Calculated properties

- Ir1 La2 S5 (Pbam): r²SCAN density of states at the Fermi level with spin-orbit coupling 0.60 per eV per atom, cohesion energy calculated with SO coupling 5.26 eV per atom
- B1 Ir2 Mg1 Rh1 (P4/mmm): r²SCAN density of states at the Fermi level with spin-orbit coupling 0.40 per eV per atom, cohesion energy calculated with SO coupling 5.52 eV per atom
- Ru5 Ta1 (P-62m): r²SCAN density of states at the Fermi level with spin-orbit coupling 1.09 per eV per atom, cohesion energy calculated with SO coupling 6.45 eV per atom
- Ta5Cr4Al (P4/mmm): r²SCAN density of states at the Fermi level with spin-orbit coupling 0.54 per eV per atom, cohesion energy calculated with SO coupling 5.49 eV per atom
- Cr3 Ge1 W2 (R-3m): r²SCAN density of states at the Fermi level with spin-orbit coupling 0.78 per eV per atom
- I6 Mn1 Rb2 (Fm-3m): r²SCAN+U+rVV10 density of states at the Fermi level with spin-orbit coupling 0.59 per eV per atom
- C1 Ta1 W1 (P3m1): r²SCAN density of states at the Fermi level with spin-orbit coupling 0.33 per eV per atom, cohesion energy calculated with SO coupling 7.93 eV per atom
- Ag1 Au6 Zn3 (P2_1/m): r²SCAN density of states at the Fermi level with spin-orbit coupling 0.27 per eV per atom
- Ni1 Pt6 Zn1 (P4/mmm): r²SCAN density of states at the Fermi level with spin-orbit coupling 1.09 per eV per atom, cohesion energy calculated with SO coupling 4.82 eV per atom
- In8 Mg2 Sn1 (P4/mmm): r²SCAN density of states at the Fermi level with spin-orbit coupling 0.42 per eV per atom
- Ir1 La5 S4 (I4/mmm): r²SCAN+rVV10 density of states at the Fermi level with spin-orbit coupling 0.64 per eV per atom, cohesion energy calculated with SO coupling 6.08 eV per atom
- Au5 Pt1 Sc6 (Immm): r²SCAN density of states at the Fermi level with spin-orbit coupling 0.66 per eV per atom
- Ti5MnPt6 (Immm): r²SCAN density of states at the Fermi level with spin-orbit coupling 0.55 per eV per atom, cohesion energy calculated with SO coupling 5.71 eV per atom
- Bi8 Ca4 Pt3 (P-4m2): r²SCAN+rVV10 density of states at the Fermi level with spin-orbit coupling 0.51 per eV per atom
- Nb2W2Mo3 (C2/m): r²SCAN density of states at the Fermi level with spin-orbit coupling 0.47 per eV per atom
- Co1 Fe1 Pt1 (I4mm): r²SCAN density of states at the Fermi level with spin-orbit coupling 0.53 per eV per atom, cohesion energy calculated with SO coupling 4.99 eV per atom